{"formula": "Cs₂K₂TeSe", "sg": "#74", "xc": "PET-OMat-S (machine-learned potential)", "shear modulus (Hill average) [GPa]": 4.62, "Young's modulus (Hill average) [GPa]": 12.33, "highest zone-centre vibration of the computed cell [cm⁻¹]": 144.6, "energy of mixing from CsKSe and CsKTe in the P4/nmm structure [meV/atom]": 7.311, "Poisson's ratio (Hill average)": 0.335, "longitudinal speed of sound in a polycrystal [km/s]": 2.352}
{"formula": "TlAlPo₂", "sg": "#140", "xc": "DFT-r2SCAN", "shear modulus (Hill average) [GPa]": 13.27, "Young's modulus (Hill average) [GPa]": 33.69, "elastic constant C11 [GPa]": 33.64, "elastic constant C12 [GPa]": 18.38, "elastic constant C13 [GPa]": 15.21, "elastic constant C33 [GPa]": 58.59}
{"formula": "Sr₂Zn₃", "sg": "#64", "xc": "PET-MAD-S 1.6 (machine-learned potential)", "shear modulus (Hill average) [GPa]": 14.41, "Young's modulus (Hill average) [GPa]": 37.90, "Poisson's ratio (Hill average)": 0.315, "longitudinal speed of sound in a polycrystal [km/s]": 3.347, "transverse speed of sound in a polycrystal [km/s]": 1.740, "elastic Debye temperature [K]": 195.9}
{"formula": "La₈As₄SbP₃", "sg": "#139", "xc": "PET-MAD-S 1.6 (machine-learned potential)", "shear modulus (Hill average) [GPa]": 42.84, "Young's modulus (Hill average) [GPa]": 103.7, "highest zone-centre vibration of the computed cell [cm⁻¹]": 233.5, "energy of mixing from La2AsSb and La2AsP in the P4/mmm structure [meV/atom]": 3.397, "Poisson's ratio (Hill average)": 0.210, "longitudinal speed of sound in a polycrystal [km/s]": 4.489}
{"formula": "AgAuHg2S2", "sg": "P-1", "xc": "DFT-r2SCAN", "shear modulus (Hill average) [GPa]": 5.91, "Young's modulus (Hill average) [GPa]": 16.58, "Poisson's ratio (Hill average)": 0.403, "longitudinal speed of sound in a polycrystal [km/s]": 2.038, "transverse speed of sound in a polycrystal [km/s]": 0.822, "elastic Debye temperature [K]": 95.58}
{"formula": "Sc2Nb3C4", "sg": "C2/m", "xc": "PET-OMAD-S (machine-learned potential)", "shear modulus (Hill average) [GPa]": 116.9, "Young's modulus (Hill average) [GPa]": 288.9, "Poisson's ratio (Hill average)": 0.235, "longitudinal speed of sound in a polycrystal [km/s]": 7.466, "transverse speed of sound in a polycrystal [km/s]": 4.392, "elastic Debye temperature [K]": 621.5}
{"formula": "CoNi₃Cu₂", "sg": "#164", "xc": "PET-OMat-S (machine-learned potential)", "shear modulus (Hill average) [GPa]": 77.59, "Young's modulus (Hill average) [GPa]": 203.2, "elastic constant C11 [GPa]": 311.8, "elastic constant C12 [GPa]": 124.6, "elastic constant C13 [GPa]": 100.9, "elastic constant C33 [GPa]": 320.6}
{"formula": "Zr₂Rh₂SbAs", "sg": "#115", "xc": "PET-MAD-S 1.6 (machine-learned potential)", "shear modulus (Hill average) [GPa]": 59.30, "Young's modulus (Hill average) [GPa]": 155.8, "energy of mixing from ZrRhSb and ZrRhAs in the F-43m structure [meV/atom]": 13.62, "Poisson's ratio (Hill average)": 0.314, "longitudinal speed of sound in a polycrystal [km/s]": 5.172, "transverse speed of sound in a polycrystal [km/s]": 2.695}
{"formula": "TiC₂O₆", "sg": "#14", "xc": "DFT-PBEsol", "shear modulus (Hill average) [GPa]": 18.34, "Young's modulus (Hill average) [GPa]": 45.72, "Poisson's ratio (Hill average)": 0.247}
{"formula": "CdHgZn₂Te₄", "sg": "#115", "xc": "DFT-PBEsol", "shear modulus (Hill average) [GPa]": 18.17, "Young's modulus (Hill average) [GPa]": 48.13, "elastic constant C11 [GPa]": 74.11, "elastic constant C12 [GPa]": 24.41}
{"formula": "La4Cd2Zn2Sb3PO4", "sg": "Fmm2", "xc": "MACE-MPA-0 (machine-learned potential)", "shear modulus (Hill average) [GPa]": 28.56, "Young's modulus (Hill average) [GPa]": 75.29, "highest zone-centre vibration of the computed cell [cm⁻¹]": 464.6, "energy of mixing from La2CdZnSb2O2 and La2CdZnP2O2 in the P-4m2 structure [meV/atom]": 11.50, "Poisson's ratio (Hill average)": 0.318, "longitudinal speed of sound in a polycrystal [km/s]": 4.028}
{"formula": "AuGa₅Te₈", "sg": "#111", "xc": "SG4", "shear modulus (Hill average) [GPa]": 18.03, "Young's modulus (Hill average) [GPa]": 46.16, "elastic constant C11 [GPa]": 53.65, "elastic constant C12 [GPa]": 31.38}
{"formula": "Cd₂Si₂P₃As", "sg": "#5", "xc": "PET-MAD-S 1.6 (machine-learned potential)", "shear modulus (Hill average) [GPa]": 37.96, "Young's modulus (Hill average) [GPa]": 97.21, "Poisson's ratio (Hill average)": 0.281, "longitudinal speed of sound in a polycrystal [km/s]": 5.406, "transverse speed of sound in a polycrystal [km/s]": 2.986, "elastic Debye temperature [K]": 354.1}
{"formula": "YMo3WCu3O12", "sg": "R-3", "xc": "MACE-MPA-0 (machine-learned potential)", "shear modulus (Hill average) [GPa]": 62.96, "Young's modulus (Hill average) [GPa]": 171.5, "highest zone-centre vibration of the computed cell [cm⁻¹]": 754.3, "energy of mixing from YW4Cu3O12 and YMo4Cu3O12 in the Im-3 structure [meV/atom]": -25.13, "Poisson's ratio (Hill average)": 0.362, "longitudinal speed of sound in a polycrystal [km/s]": 6.558}
{"formula": "MoPd₅", "sg": "#189", "xc": "EAM (force field)", "shear modulus (Hill average) [GPa]": 37.82, "Young's modulus (Hill average) [GPa]": 105.3, "elastic constant C11 [GPa]": 218.9, "elastic constant C12 [GPa]": 148.6, "elastic constant C13 [GPa]": 115.5, "elastic constant C33 [GPa]": 279.0}
{"formula": "Mg₂Cd₃ZnTe₆", "sg": "#8", "xc": "MACE-MPA-0 (machine-learned potential)", "shear modulus (Hill average) [GPa]": 12.84, "Young's modulus (Hill average) [GPa]": 34.29, "Poisson's ratio (Hill average)": 0.336}
{"formula": "PtPdTe₄", "sg": "#12", "xc": "MACE-MPA-0 (machine-learned potential)", "shear modulus (Hill average) [GPa]": 24.17, "Young's modulus (Hill average) [GPa]": 62.55, "Poisson's ratio (Hill average)": 0.294, "longitudinal speed of sound in a polycrystal [km/s]": 3.082, "transverse speed of sound in a polycrystal [km/s]": 1.665, "elastic Debye temperature [K]": 187.3}
{"formula": "LaInPo₂", "sg": "#38", "xc": "DFT-PBEsol", "shear modulus (Hill average) [GPa]": 26.30, "Young's modulus (Hill average) [GPa]": 66.73, "Poisson's ratio (Hill average)": 0.269, "longitudinal speed of sound in a polycrystal [km/s]": 3.093, "transverse speed of sound in a polycrystal [km/s]": 1.740, "elastic Debye temperature [K]": 181.3}
{"formula": "cubic SrSnO3", "sg": "Pm-3m", "xc": "rigid-ion Morse (force field)", "shear modulus (Hill average) [GPa]": 92.97, "Young's modulus (Hill average) [GPa]": 232.5, "elastic constant C11 [GPa]": 288.4, "elastic constant C12 [GPa]": 88.64, "elastic constant C44 [GPa]": 88.63, "Poisson's ratio (Hill average)": 0.250}
{"formula": "Co2PdNi4", "sg": "R3m", "xc": "SevenNet-l3i5 (machine-learned potential)", "shear modulus (Hill average) [GPa]": 87.75, "Young's modulus (Hill average) [GPa]": 235.3, "elastic constant C11 [GPa]": 397.9, "elastic constant C12 [GPa]": 201.2, "elastic constant C13 [GPa]": 144.4, "elastic constant C33 [GPa]": 444.3}
{"formula": "Pt2Cu5", "sg": "C2/c", "xc": "PET-OMat-S (machine-learned potential)", "shear modulus (Hill average) [GPa]": 44.90, "Young's modulus (Hill average) [GPa]": 123.7, "Poisson's ratio (Hill average)": 0.377, "longitudinal speed of sound in a polycrystal [km/s]": 4.205, "transverse speed of sound in a polycrystal [km/s]": 1.868, "elastic Debye temperature [K]": 266.6}
{"formula": "TiPtS₃Te", "sg": "#8", "xc": "r2SCAN+D3(BJ)", "shear modulus (Hill average) [GPa]": 25.10, "Young's modulus (Hill average) [GPa]": 62.22, "Poisson's ratio (Hill average)": 0.239}
{"formula": "InGa7P6As2", "sg": "Cm", "xc": "GFN1-xTB (tight binding)", "shear modulus (Hill average) [GPa]": 36.11, "Young's modulus (Hill average) [GPa]": 92.01, "Poisson's ratio (Hill average)": 0.274, "Vickers hardness (empirical estimate) [GPa]": 5.453}
{"formula": "Cu₃Ta₂O₈", "sg": "#2", "xc": "SevenNet-0 (machine-learned potential)", "remark": "not the ground state", "shear modulus (Hill average) [GPa]": 36.10, "Young's modulus (Hill average) [GPa]": 93.84, "highest zone-centre vibration of the computed cell [cm⁻¹]": 753.3, "Poisson's ratio (Hill average)": 0.300, "longitudinal speed of sound in a polycrystal [km/s]": 4.206, "transverse speed of sound in a polycrystal [km/s]": 2.249}